Simulation summary

## BiScSeTe2, freestanding sheet
HSE06 results
electron affinity χ: 4.37 eV

## CdGeI4, freestanding sheet
PW91 results
electron affinity χ: 3.87 eV

## germanium monoselenide, freestanding sheet
PBEsol results
electron affinity χ: 3.42 eV

## MoS8W3, freestanding sheet
HSEsol results
electron affinity χ: 3.81 eV

## VReS4, sheet, +4.5% uniaxial strain along a shortest lattice vector
PBE results
electron affinity χ: 4.81 eV

## GeS2Se2Sn, freestanding sheet, at the lattice parameters of ZrSnS2Se2
PBEsol results
electron affinity χ: 5.81 eV

## mercury(II) bromide, freestanding sheet
r2SCAN results
electron affinity χ: 4.76 eV

## bismuth(III) telluride, freestanding sheet
HSEsol results
electron affinity χ: 4.60 eV

## Bi2GeTe4, freestanding sheet, uniaxial strain of +1.6% in the sheet plane, transverse to the shortest primitive vector, no Poisson relaxation
PW91 results
electron affinity χ: 4.14 eV

## BrClN2Zr2, freestanding sheet
HSE06@PBE results
remark: doubtful
electron affinity χ: 3.96 eV

## Sn2Ge2P2IBr, sheet, +1.5% biaxial strain in its plane
PBE results
remark: doubtful
electron affinity χ: 4.28 eV

## AsSSbTe2, freestanding sheet
RPBE results
remark: doubtful: the k-points may have missed a band edge, or a crossing of bands
electron affinity χ: 4.62 eV

## cadmium(II) fluoride, freestanding sheet, uniaxially strained by +3.2% along a shortest lattice vector
PBE results
electron affinity χ: 4.91 eV

## gallium(II) selenide, freestanding sheet, +1% uniaxial strain along the shortest lattice vector, other dimensions fixed
PW91 results
electron affinity χ: 4.16 eV

## In3GaSe3S, sheet, +2.4% biaxial strain in its plane
r2SCAN results
remark: doubtful
electron affinity χ: 4.61 eV

## GeS, sheet
HSE06@PBE results
electron affinity χ: 3.09 eV

## lead(II) sulfide, freestanding sheet
LAK results
remark: doubtful
electron affinity χ: 4.86 eV

## CdH4MgO4, freestanding sheet, in-plane strain: +1%, biaxial
PBEsol results
electron affinity χ: 1.61 eV

## Se3TeW2, freestanding sheet, in-plane strain: +1.6%, biaxial
r2SCAN+SOC results
remark: doubtful
electron affinity χ: 3.74 eV

## Bi3SbSe6, freestanding sheet, +2% in-plane uniaxial strain perpendicular to the shortest lattice vector
PBE results
electron affinity χ: 4.87 eV

## AlBP2, freestanding sheet
rSCAN results
electron affinity χ: 3.62 eV

## GaInSSe, freestanding sheet, +2% uniaxial strain along the shortest lattice vector, other dimensions fixed
PBE results
remark: doubtful
electron affinity χ: 4.71 eV

## SeSn2Te, freestanding sheet
LDA results
electron affinity χ: 3.98 eV

## PtSe4Sn, freestanding sheet, in-plane strain: +1.5%, biaxial
PBEsol results
electron affinity χ: 4.74 eV